With GGA-PBEsol, we obtain for a Rh3Pd(110) slab (space group P4/mmm) (film 3.8 angstroms in thickness) a density of states within about 0.2 eV of the Fermi level of 2.367 states/eV per atom.